formula	symmetry	system	functional	remark	result
CaGe$_2$O$_5$	P-1	+1% biaxial strain in the (100) plane	HISS	-	calculated band gap 5.76 eV
ScV$_2$Al$_4$	I4/mmm	-	SevenNet-0 (machine-learned potential)	-	formation energy -0.34 eV per atom
Y2LaInO	P4/mmm	on the lattice of Y2ScInO	DFT-PBEsol	doubtful	resistivity from phonons at 300 K (along c) 26.57 μΩ cm
SbVO$_4$	I4$_1$/amd	-	DFT-PBEsol	without LO-TO splitting	highest zone-center phonon 844 cm⁻¹
Ca4AuCu	I422	-	DFT-PBEsol	-	volume 27.9 Å³ per atom
Nb$_2$VRh	P4/mmm	+3% biaxial strain in the (001) plane	SG4	-	lowest optical phonon at the zone centre (negative if imaginary) 119.9 cm⁻¹
PtS$_2$	Fd-3m	-	DFT-r2SCAN	-	bulk modulus 60 GPa
Ba	Cmcm	-	PET-OMAD-S (machine-learned potential)	-	lowest optical phonon at the zone centre (negative if imaginary) 36.10 cm⁻¹